Computed values

Formula; Space group; Case; Method; Ionisation energy [eV]
Pb4CdS5; I4; (110) surface, 6.5 Å film; PBEsol; 4.61
WTe2; -; sheet; r2SCAN; 4.86
KNa2Sb; Fm-3m, #225; (1 1 0)-oriented surface, 5.4 Å film; vdW-DF-cx; 2.06
PbBrI; Pnma; (110) surface, 10.0 Å film; r2SCAN+rVV10; 6.31